First-principles data

orthorhombic AlFe2LaO6(100) surface (space group Imm2, orthorhombic), 8.4 Å film / r²SCAN / mean distance to the closest neighbouring atom 1.972 Å / film thickness (nucleus to nucleus) 7.646 Å / minimum atomic pair distance r_min 1.851 Å
monoclinic CaLi2Br4(110) surface (space group C2/m, monoclinic), 4.0 Å film / HSE06 / mean distance to the closest neighbouring atom 2.540 Å / film thickness (nucleus to nucleus) 2.684 Å / minimum atomic pair distance r_min 2.482 Å
monoclinic Ni2Pt2CoMn(001) surface (space group P2/m, monoclinic), 12.7 Å film / r²SCAN / mean distance to the closest neighbouring atom 2.565 Å / film thickness (nucleus to nucleus) 10.63 Å / minimum atomic pair distance r_min 2.545 Å
YbFe4Ge2 (space group P42/mnm), (100) surface, 10.6 Å film / PBEsol / mean distance to the closest neighbouring atom 2.370 Å / film thickness (nucleus to nucleus) 10.49 Å / minimum atomic pair distance r_min 2.232 Å
hexagonal SnCa3(10-10) surface (space group P63/m, hexagonal), 12.4 Å film / r²SCAN / mean distance to the closest neighbouring atom 3.309 Å / film thickness (nucleus to nucleus) 12.07 Å / minimum atomic pair distance r_min 3.233 Å
orthorhombic Al4AuPtBa2(010) surface (space group Amm2, orthorhombic), 6.4 Å film / r²SCAN / mean distance to the closest neighbouring atom 2.663 Å / film thickness (nucleus to nucleus) 5.509 Å / minimum atomic pair distance r_min 2.405 Å
tetragonal AlNiCo2(100) surface (space group I-4m2, tetragonal), 7.3 Å film / PBEsol / mean distance to the closest neighbouring atom 2.390 Å / film thickness (nucleus to nucleus) 5.519 Å / minimum atomic pair distance r_min 2.359 Å
tetragonal PdRh4Ta5(101) surface (space group P4/mmm, tetragonal), 8.4 Å film / r²SCAN / mean distance to the closest neighbouring atom 2.676 Å / film thickness (nucleus to nucleus) 7.661 Å / minimum atomic pair distance r_min 2.602 Å
orthorhombic ZnSi2O5(001) surface (space group Cmcm, orthorhombic), 9.7 Å film / r²SCAN / mean distance to the closest neighbouring atom 1.680 Å / film thickness (nucleus to nucleus) 9.049 Å / minimum atomic pair distance r_min 1.566 Å
Ga2Fe3, (10-11) slab, about 8 Å thick, with Mo for the outermost Fe / PBEsol / mean distance to the closest neighbouring atom 2.381 Å / thickness between the outermost atoms 7.682 Å / nearest-neighbour distance from a substitution site to the rest of the slab 2.258 Å
orthorhombic SnCuScSe2Te(110) surface (space group Cmcm, orthorhombic), 11.3 Å film / r²SCAN / mean distance to the closest neighbouring atom 2.538 Å / film thickness (nucleus to nucleus) 10.85 Å / minimum atomic pair distance r_min 2.326 Å
ScRhPtZn (space group F-43m), (110) surface, 4.4 Å film / r²SCAN / mean distance to the closest neighbouring atom 2.600 Å / film thickness (nucleus to nucleus) 2.538 Å / minimum atomic pair distance r_min 2.570 Å